First-principles data

Task: estimate the MACE-MPA-0 (machine-learned potential) result for neutral antisite Si on the Mo sublattice (SiMo) in WMoSi₄ (tungsten molybdenum silicide) (space group P4/mmm) (24-atom supercell, referenced to the pure elements).
Answer: formation energy E_f 4.85 eV

Q: What does LDA give for neutral antisite Sn on the Au sublattice (SnAu) (next to 9 Au and 3 Sn) in ζ′-SnAu₅ (Sn-rich limit, 24-atom supercell) (remark: doubtful: it includes the strain energy of another functional's geometry)?
A: The formation energy E_f is -0.16 eV.

Q: What does BLYP give for a neutral Mg self-interstitial (Mgᵢ) in SnMg₂SiN₄ (space group Pc) (32-atom supercell, referenced to the pure elements) (remark: doubtful: it includes the strain energy of another functional's geometry)?
A: The formation energy E_f is 3.72 eV.

Q: What does SevenNet-l3i5 (machine-learned potential) give for a neutral vacancy on the Ni sublattice (VNi) in CoNi₃Si₈ (cobalt nickel silicide) (space group Pm3̄m) (24-atom supercell, referenced to the pure elements)?
A: The formation energy E_f is 1.47 eV.